Calculated properties

formula	symmetry	functional	density of states within about 0.2 eV of the Fermi level [states/eV per atom]
Mg3B5C	Amm2	vdW-DF-cx	0.152